DFT results

- the Σ59 (553)[1-10] symmetric tilt grain boundary in fcc Au: RPBE (remark: not checked against measurements) work of separation 0.82 J/m²
- Σ99 (7 7 10)[1-10] symmetric tilt grain boundary in bcc Mo: GGA-PBEsol (remark: not checked against measurements) work of separation 4.86 J/m²
- interface between two L1_2-Al3Sc(111) slabs with 8.1 interfacial N atoms per nm², stack given from the bottom upwards, close-packed rows parallel, two leads in alignment: r²SCAN (remark: this method missed its lab check; an idealized interface; the parted faces rebuild; a lower structure may exist) work of separation W_sep at the weakest plane 2.44 J/m²
- CsCl-structured RhAl(110) on both sides of 14.3 O atoms per square nanometre, stacking from bottom to top, close-packed rows parallel: r²SCAN (remark: this method missed its lab check; an idealized interface; the parted faces rebuild) work of separation W_sep at the weakest plane 1.73 J/m²
- Σ3 [1-10] tilt ATGB in fcc Rh with (7 7 -11) and (-5 -5 13) terminating planes: GGA-PBEsol (remark: not checked against measurements) work of separation 4.41 J/m²
- the (114)[1-10] symmetric tilt grain boundary in C11b WSi2: RPBE (remark: not checked against measurements) work of separation 3.00 J/m²
- Σ = 9 (771)_1/(-5-57)_2 asymmetrical tilt boundary about [1-10] in f.c.c. iridium: GGA-PBEsol (remark: not checked against measurements; may depend on the cell's size) work of separation 4.71 J/m²
- Σ73 (981)[-111] symmetric tilt grain boundary in fcc Cu: RPBE (remark: not checked against measurements; a lower structure may exist; the work of separation may be too high; may not be converged; may depend on the cell's size) work of separation 2.29 J/m²
- Σ3 (112)[1-10] symmetric tilt grain boundary in bcc Fe: GGA-PBEsol (remark: not checked against measurements) work of separation 5.74 J/m²
- (301) twin interface in NiSi (MnP type): GGA-PBEsol (remark: not checked against measurements) work of separation 4.27 J/m²
- [1-210] symmetric tilt grain boundary with (10-13) boundary plane in hcp Ru: r²SCAN (remark: not checked against measurements) work of separation 5.85 J/m²
- Σ31 (651)[-111] symmetric tilt grain boundary in CsCl-type IrAl: RPBE (remark: not checked against measurements) work of separation 2.53 J/m²